* Mo at the coincidence interface between Rh(111) and bilayer graphene, one solute atom per 0.81 nm², matched at 13:16 surface cells, rotated by 13.9°, graphene strained by -1.6% and -1.6%: RPBE+D4 (remark: not checked against measurements; an idealized interface, with no sites tried inside the graphene; its dispersion energy is unsure; its electronic state is unsure) segregation energy from a substitutional site in bulk Rh (negative if bound) (most stable site) -0.40 eV
* Ge at a Σ = 5 (001) twist boundary in fcc Rh, one solute per 0.72 nm² of boundary area: DFT-PBEsol (remark: the same calculation in r2SCAN missed its lab check) segregation energy from a substitutional site in bulk Rh (negative if bound) (most stable site) -0.58 eV